Calculated properties

At the r²SCAN+D3(BJ) level, Mo1 S8 Sn1 W2 in P3m1, No. 156 (uniaxial [11-20] strain of -3%, laterally clamped) shows an average distance from each atom to its closest neighbor of 2.428 angstrom, a shortest W nearest-neighbour distance of 2.409 angstrom and a largest W–ligand distance in the first coordination shell of 2.432 angstrom. According to DFT (PBE), ordered CdSe0.5Te0.5 in P3m1, No. 156 ((0001) biaxial strain, ε∥ = +2.4%, ε⊥ = 0) has an average distance from each atom to its closest neighbor of 2.772 angstrom, a shortest Te nearest-neighbour distance of 2.868 angstrom and a largest Te–ligand distance in the first coordination shell of 2.900 angstrom. At the DFT (PBEsol) level, O3 Y2 in P-3m1, No. 164 (same cell size and shape as La2O3) shows an average distance from each atom to its closest neighbor of 2.395 angstrom and an average of the 7 shortest interatomic distances from the Y site of 2.506 angstrom. According to DFT (PBEsol), Ruddlesden–Popper Sr3V2O7 in I4/mmm (+2% uniaxial strain along [001], other dimensions held) has an average distance from each atom to its closest neighbor of 2.093 angstrom, a shortest V nearest-neighbour distance of 1.898 angstrom and a largest V–ligand distance in the first coordination shell of 2.002 angstrom. At the DFT (PBEsol) level, As3 Ga2 In2 P1 in Pm, No. 6 ((001) biaxial strain, ε∥ = -3.6%, ε⊥ = 0) shows an average distance from each atom to its closest neighbor of 2.405 angstrom, a shortest P nearest-neighbour distance of 2.323 angstrom and a largest P–ligand distance in the first coordination shell of 2.508 angstrom. According to DFT (PBE), PbSrTi2O6 in P4/mmm (+1.5% shear strain between [110] and [001]) (remark: doubtful) has an average distance from each atom to its closest neighbor of 2.129 angstrom and a largest Pb–ligand distance in the first coordination shell of 2.847 angstrom. According to DFT (PBEsol), YLuO3 in P3m1 (+2.4% uniaxial strain along [0001], other dimensions held) has an average distance from each atom to its closest neighbor of 2.230 angstrom, a shortest Y nearest-neighbour distance of 2.183 angstrom and a largest Y–ligand distance in the first coordination shell of 2.513 angstrom. At the DFT (r2SCAN) level, ordered Hf0.5Zr0.5N in C2/m, No. 12 (same cell size and shape as HfTiN2) shows an average distance from each atom to its closest neighbor of 2.173 angstrom and an average of the 6 shortest interatomic distances from the Zr site of 2.218 angstrom. According to DFT (PBE), Sc5PtSb3 in P63/mcm (on the lattice of Sc5NiSb3) has an average distance from each atom to its closest neighbor of 2.857 angstrom and an average of the 6 shortest interatomic distances from the Pt site of 2.714 angstrom. According to DFT-LDA, Ge3 K1 P3 in Pmc21, No. 26 ((001) biaxial strain, ε∥ = +2.4%, ε⊥ = 0) has an average distance from each atom to its closest neighbor of 2.474 angstrom, a shortest Ge nearest-neighbour distance of 2.313 angstrom and a largest Ge–ligand distance in the first coordination shell of 2.520 angstrom. According to rev-vdW-DF2, GaGe2InTe5 in P3m1 (on the lattice of ScGe2InTe5) has an average distance from each atom to its closest neighbor of 2.895 angstrom and an average of the 6 shortest interatomic distances from the Ga site of 2.964 angstrom. According to DFT (PBEsol), Pd1 S1 Se1 in Pca21, No. 29 (under +1.12% shear between [010] and [001]) has an average distance from each atom to its closest neighbor of 2.278 angstrom, a shortest Pd nearest-neighbour distance of 2.326 angstrom and a largest Pd–ligand distance in the first coordination shell of 2.448 angstrom. According to DFT (PBE), In1 N4 Ti3 in Pm-3m, No. 221 (same cell size and shape as Zr3InN4) has an average distance from each atom to its closest neighbor of 2.321 angstrom and an average of the 6 shortest interatomic distances from the Ti site of 2.321 angstrom. According to DFT (PBEsol), a 2D slab of ordered TiTe1.5S0.5 (strained -1.5% along both in-plane axes) has an average distance from each atom to its closest neighbor of 2.564 angstrom, a geometric thickness (center to center of the outermost atoms) of 3.841 angstrom, a shortest S nearest-neighbour distance of 2.361 angstrom and a largest S–ligand distance in the first coordination shell of 2.369 angstrom. According to DFT (PBE), Au3 K1 O2 in P-3m1, No. 164 (same cell size and shape as RbAu3O2) has an average distance from each atom to its closest neighbor of 2.341 angstrom and an average of the 18 shortest interatomic distances from the K site of 3.908 angstrom. At the DFT (r2SCAN) level, a 2D slab of ordered PtSe0.25S1.75 (strained +0.5% along both in-plane axes) shows an average distance from each atom to its closest neighbor of 2.401 angstrom, a geometric thickness (center to center of the outermost atoms) of 2.648 angstrom, a shortest Se nearest-neighbour distance of 2.497 angstrom and a largest Se–ligand distance in the first coordination shell of 2.497 angstrom. At the DFT (PBE) level, Au3 Li1 in I4/mmm, No. 139 ((001) biaxial strain, ε∥ = +2.25%, ε⊥ = 0) shows an average distance from each atom to its closest neighbor of 2.898 angstrom, a shortest Au nearest-neighbour distance of 2.898 angstrom and a largest Au–ligand distance in the first coordination shell of 2.932 angstrom. At the DFT (PBEsol) level, a 2D slab of Se4 Sn1 Ti1 (same cell size and shape as HfSnSe4) shows an average distance from each atom to its closest neighbor of 2.601 angstrom, a geometric thickness (center to center of the outermost atoms) of 3.061 angstrom and an average of the 6 shortest interatomic distances from the Ti site of 2.583 angstrom. According to DFT (PBE), Fe1 Mn1 Pd1 in I4mm, No. 107 (under +3.6% shear between [001] and [100]) has an average distance from each atom to its closest neighbor of 2.553 angstrom, a shortest Pd nearest-neighbour distance of 2.647 angstrom and a largest Pd–ligand distance in the first coordination shell of 2.747 angstrom. At the DFT (PBEsol) level, orthorhombic tridymite (SiO2) in C2221, No. 20 (uniaxial [010] strain of +4.5%, laterally clamped) shows an average distance from each atom to its closest neighbor of 1.617 angstrom, a shortest Si nearest-neighbour distance of 1.614 angstrom and a largest Si–ligand distance in the first coordination shell of 1.624 angstrom. At the DFT (PBEsol) level, La5 Si3 in I4/mcm, No. 140 (under +3.6% shear between [100] and [001]) shows an average distance from each atom to its closest neighbor of 2.964 angstrom, a shortest La nearest-neighbour distance of 3.063 angstrom and a largest La–ligand distance in the first coordination shell of 3.575 angstrom. At the DFT (PBEsol) level, Cu1 In2 O6 Sn1 in P-6m2, No. 187 (same cell size and shape as CdIn2SnO6) shows an average distance from each atom to its closest neighbor of 2.096 angstrom and an average of the 3 shortest interatomic distances from the Cu site of 2.059 angstrom. At the DFT (PBE) level, TiFe3B4 in Pm (on the lattice of MnFe3B4) shows an average distance from each atom to its closest neighbor of 1.942 angstrom and an average of the 7 shortest interatomic distances from the Ti site of 2.240 angstrom. According to DFT (PBEsol), As1 Ga3 N1 P1 in Cm, No. 8 ((001) biaxial strain, ε∥ = +1%, ε⊥ = 0) has an average distance from each atom to its closest neighbor of 2.125 angstrom, a shortest P nearest-neighbour distance of 2.339 angstrom and a largest P–ligand distance in the first coordination shell of 2.399 angstrom.